DFT results

PbTiO3 [R3m], (11-20) surface / r2SCAN meta-GGA (remark: may be polar) / surface energy 2.6 J/m²
DyNi₄Cd [No. 216] / r2SCAN meta-GGA (remark: 4f moments left out; the magnetic order is undecided) / net spin moment 0.1 μB/atom
AgAl5 [R-3m] / revTPSS / formation energy 0.0 eV per atom
FeAsO₄ [No. 13] / r²SCAN+U / G 112 GPa / E 288 GPa
FeNbO₄ [No. 60] / r²SCAN+U, with HSE06's ε∞ / static k value 41
FeTiO₃ [No. 33] / r²SCAN+U / theoretical smallest valence-to-conduction band separation at the same k-point 1.72 eV
KInTe₂ [No. 140] / r²SCAN+rVV10 / ρ 5.01 g/cc / E_compound − E_competing phases -93 meV per atom / cohesion energy 3.03 eV per atom
ordered Ta₀.₅Nb₀.₅N [No. 156], (101̄2) face / r2SCAN meta-GGA / surface energy 3.0 J/m²
AlW3O8 [P-1] / r²SCAN+U / net spin moment 0.0 μB/atom
Cs2Na3InO4 [P21/c] / r2SCAN meta-GGA / theoretical energy gap 2.8 eV
CuMgVO₄(OH) [No. 19] / r2SCAN meta-GGA / compression modulus 87 GPa
NaAgSbAs [No. 33] / HSE06 hybrid DFT / formation energy -0.2 eV per atom
K₃Na(TeO₃)₂ [No. 147] / HSE06, with r²SCAN's spin-orbit correction / theoretical photodiode band gap 4.55 eV
LuB [No. 166] / r²SCAN+rVV10 / formation energy -0.5 eV per atom
Rh₃Ge₂ [No. 164] / GGA-PBEsol / ρ 10.20 g/cc / E_compound − E_competing phases 18 meV per atom / DOS at the Fermi level 0.28 per eV per atom
Li₈CuAg₂AuSb₄ [No. 121] / r2SCAN meta-GGA / G 29 GPa / E 73 GPa
CaMg5Ta2O2N6 [P1] / r2SCAN meta-GGA / formation energy -1.7 eV per atom
3R-MoS₂ / HSE06+D3 / theoretical smallest valence-to-conduction band separation at the same k-point 2.35 eV / ρ 5.34 g/cc / E_compound − E_competing phases -259 meV per atom [measured: density = 5.0098 g/cm³ (3R, single crystal)]
NaBaBr₃ [No. 62] / r2SCAN meta-GGA / formation energy -2.2 eV per atom
Ba₂Zn₅Ga₃ [No. 38] / r2SCAN meta-GGA / mean atomic volume 22 A^3/atom
CaPd2In [Fm-3m] / r²SCAN, from the optical spectrum / intraband plasma frequency 6.90 eV
HgSi2O5 [P21/c] / r²SCAN0 / static k value 4
AgPtRhO₄ [No. 10] / r2SCAN meta-GGA / mean atomic volume 13 A^3/atom
In₂Al₂SnTe₄ [No. 5], temperature: 600, bands: hse06, carriers: electrons, doping: 19 / phonons at Γ and the response to a field (r²SCAN+rVV10) / ε_static as supplied to AMSET 12.0 / effective polar optical phonon energy 20 meV